First-principles data

At the PET-OMat-S (machine-learned potential) level, the (110) surface of HgSb2 (I41/amd) (10.3 Å film) shows a surface energy of 0.4 J m-2.
At the HSE06 level, the (0001) facet of intermetallic PtCu3 (P6_3/mmc) (slab thickness = 4.2 Å) (remark: doubtful: it includes the strain energy of another functional's geometry) shows a surface energy of 1.4 J m-2.
According to r²SCAN, the (010) facet of Pb3Sn2S2Te3 (Cm) (slab thickness = 8.7 Å) (remark: doubtful: it includes the strain energy of another functional's geometry) has a surface energy of 0.2 J m-2.
At the MACE-MPA-0 (machine-learned potential) level, the (110) facet of Cs2TcBr6 (cesium technetium bromide) (Fm-3m) (slab thickness = 3.7 Å) shows a surface energy of 0.1 J m-2.
According to r2SCAN+rVV10+SOC, the (001) surface of Pb5S4Te (Immm) (10.6 Å film) (remark: doubtful: it includes the strain energy of another functional's geometry) has a surface energy of 0.6 J m-2.
According to vdW-DF, the (100) facet of VTaC2 (vanadium tantalum carbide) (C2/m) (slab thickness = 12.9 Å) (remark: doubtful: it includes the strain energy of another functional's geometry) has a surface energy of 1.3 J m-2.
At the GGA-PBEsol level, the (010) facet of Sc6Te3SeS2 (C2/m) (slab thickness = 17.4 Å) shows a surface energy of 1.1 J m-2.
At the r²SCAN level, the (101) surface of V2Sn (I4/mmm) (12.1 Å film) shows a surface energy of 2.0 J m-2.
At the GGA-PBEsol level, the (100) facet of intermetallic Pt2ZnGa2 (P4/mbm) (slab thickness = 10.4 Å) shows a surface energy of 1.6 J m-2.
At the GGA-PBEsol level, the (110) facet of intermetallic Ti8Ir2Ga (C2/m) (slab thickness = 12.3 Å) shows a surface energy of 2.2 J m-2.
According to HSE06, the (100) facet of CdZn4S3Te2 (Imm2) (slab thickness = 8.1 Å) has a surface energy of 0.3 J m-2.
At the GGA-PBEsol level, the (11-20) facet of intermetallic Ag2PdSn (P-6m2) (slab thickness = 4.5 Å) shows a surface energy of 0.9 J m-2.
According to HSE06, the (001) facet of intermetallic CaNi4Sn6 (I-42m) (slab thickness = 4.7 Å) (remark: doubtful: it includes the strain energy of another functional's geometry) has a surface energy of 0.9 J m-2.
At the MACE-MPA-0 (machine-learned potential) level, the (100) surface of CuBiS2 (Fdd2) (9.5 Å film) shows a surface energy of 0.2 J m-2.
At the GGA-PBEsol level, the (110) surface of MnFeGa (I4mm) (9.2 Å film) (remark: doubtful: the cells may be in different spin or electronic states, so their differences needn't come from the stated change) shows a surface energy of 2.3 J m-2.
According to r²SCAN, the (110) facet of La6CN2 (P-1) (slab thickness = 9.3 Å) (remark: doubtful: it includes the strain energy of another functional's geometry) has a surface energy of 0.8 J m-2.
According to r²SCAN, the (110) facet of Hf3GaN (hafnium gallium nitride) (Cmcm) (slab thickness = 6.4 Å) has a surface energy of 2.3 J m-2.
At the PBEsol+D3 level, the (110) facet of Ga2GeS (I-42d) (slab thickness = 4.0 Å) (remark: doubtful: it includes the strain energy of another functional's geometry) shows a surface energy of 0.7 J m-2.
At the r2SCAN-L level, the (100) facet of HfNi7As2 (hafnium nickel arsenide) (I4/mmm) (slab thickness = 7.4 Å) (remark: doubtful: it includes the strain energy of another functional's geometry) shows a surface energy of 1.6 J m-2.
At the r²SCAN level, the (100) facet of intermetallic MnCo3 (I4/mmm) (slab thickness = 6.9 Å) (remark: doubtful: it includes the strain energy of another functional's geometry) shows a surface energy of 1.9 J m-2.
At the r²SCAN level, the (100) facet of ordered CdSe0.5Te0.5 (Pmn2_1) (slab thickness = 6.7 Å) shows a surface energy of 0.3 J m-2.
At the LDA level, the (010) facet of Ca3Al2Si2 (calcium aluminum silicide) (Immm) (slab thickness = 6.7 Å) (remark: doubtful: it includes the strain energy of another functional's geometry) shows a surface energy of 1.0 J m-2.
At the GGA-PBEsol level, the (11-20) surface of SnGe3S2Se2 (R3m) (9.8 Å film) shows a surface energy of 0.4 J m-2.
According to HISS+SOC, the (110) facet of half-Heusler TiIrAs (slab thickness = 6.2 Å) (remark: doubtful: it includes the strain energy of another functional's geometry) has a surface energy of 2.1 J m-2.